Formula  Space group  Case  Method  Remark  Result  measured
CaAg2S4  I41/a  -  DFT-HSE06  -  calculated smallest direct gap 0.340 eV  -
diarsenic trisulfide  P-1  +2% biaxial (001) strain at constant perpendicular cell length  rev-vdW-DF2  -  conduction-band effective mass 0.67 m0  -
Ni3AuInBi  P-6m2  -  DFT-PBEsol  -  atomic volume 16.2 A^3/atom  -
Ga4B3P7  R3  -  MACE-MPA-0 (machine-learned potential)  -  atomic volume 16.4 A^3/atom  -
AlGaNb2O8  Cm  +1% uniaxial strain parallel to [001]  GW (G₀W₀@r2SCAN)  -  calculated E_gap 5.48 eV  -
Rb2BaZn2S4  P-1  P-1-type order, 50% pairs of dissimilar atoms  DFT-PBEsol  -  atomic volume 27.3 A^3/atom  -
Ba2LuBiO6  R-3  -  SCAN  -  formation energy from the elements -2.69 eV atom⁻¹  -
Au2AlGaSSe3  P1  -  M06-HF  -  calculated smallest direct gap 8.027 eV  -
KMnBiCl6  P312  magnetic ordering: ferromagnetic  DFT-r2SCAN  -  highest spin moment of any atom 4.533 μ_B  -
La2O2Cl5  Cmmm  -  DFT-PBEsol  -  formation energy from the elements -1.75 eV atom⁻¹  -
CoRu2Sb  Fm-3m  +2% biaxial strain in the (111) plane  rVV10  -  atomic volume 15.4 A^3/atom  -
Ir2AgCu3Al2  R3m  -1% biaxial strain in the (0001) plane  mBEEF  -  electronic density of states near the Fermi level (within about 0.2 eV) 0.421 states/eV per atom  -
Nb2ZnAl3  R-3m  -  DFT-HSE06  -  formation energy from the elements -0.39 eV atom⁻¹  -
TiAg2Al  P4/mmm  -  DFT-r2SCAN  -  calculated density 7.260 g cm⁻³; mean NN distance 2.780 Å; lattice constant a 2.977 Å; lattice constant c 7.502 Å; average distance from the Ag site to its 13 nearest neighbors 2.921 Å  -
Gd6CoTe2  P-62m  uniaxially strained by -3% along [0001], zero transverse strain  DFT-HSE06  doubtful  highest spin moment of any atom 7.204 μ_B  -
CaIrO3-type Ga2O3  Cmcm  -  evGW0@r2SCAN  -  calculated smallest direct gap 3.539 eV  Ga2O3 (β, C2/m): smallest direct gap 4.9 eV (ARPES)
Pd3TeSSe4  P3m1  -  HSE06+D3(BJ)  -  electronic density of states near the Fermi level (within about 0.2 eV) 0.309 states/eV per atom  -
RbFeI3  P63/mmc  spins 90° spiral  DFT-PBEsol  -  electronic density of states near the Fermi level (within about 0.4 eV) 0.742 states/eV per atom; highest spin moment of any atom 3.291 μ_B; ΔE vs. the FM-start solution 8.719 meV per Fe atom  -
Zr6AlCrO2  Amm2  -  WC  -  electronic density of states near the Fermi level (within about 0.2 eV) 0.739 states/eV per atom  -
In5BNAs5  Cm  -  PET-OMat-S (machine-learned potential)  -  minimum optical phonon frequency ω_min at the Γ point (imaginary modes negative) -68.54 1/cm  -
MgCdHfO4  Imma  -  MACE-MPA-0 (machine-learned potential)  -  atomic volume 13.2 A^3/atom  -
MgCuZn2O4  I-42m  under 4 GPa  DFT-PBEsol  -  magnetization M 0.12 Bohr magnetons per atom  -
La3Pd2Ge4  C2/m  +1% uniaxial strain along [010]  MACE-MPA-0 (machine-learned potential)  -  atomic volume 23.8 A^3/atom  -
MgFePd6  P4/mmm  -1% biaxial strain in the (001) plane  EAM (force field)  -  total energy per atom referenced to zero strain 1.219 meV per atom; mean in-plane normal stress in the tension-positive convention -1.351 GPa  -